{"compound": "GaN", "system": "S–Li defect pair (S_N–Li_Ga), charge +1, spin 1, about Cs symmetry, nucleus: Ga with 3 N at 1.91 to 1.93 Å and 1 S at 2.29 Å, 4.87 Å from the atom with the most spin", "method": "HSE06", "remark": "the isotropic part lacks core polarization", "isotropic hyperfine parameter a(⁶⁹Ga) [MHz]": -4.46, "axial hyperfine coupling constant b of ⁶⁹Ga (with A∥ = a + 2b) [MHz]": 1.15}
{"compound": "monoclinic Ga₂O₃", "system": "substitutional W impurity at the Ga site (W_Ga), charge 0, spin 3/2, on the Ga site with 6 O at a mean 2.00 Å, about Cs symmetry, nucleus: Ga with 4 O at 1.82 to 1.86 Å, 3.4 Å from the atom with the most spin, mean of 2 alike", "method": "PBEsol on HSE06 geometries", "remark": "the isotropic part lacks core polarization", "isotropic hyperfine parameter a(⁶⁹Ga) [MHz]": 46.4, "axial hyperfine coupling constant b of ⁶⁹Ga (with A∥ = a + 2b) [MHz]": 0.98}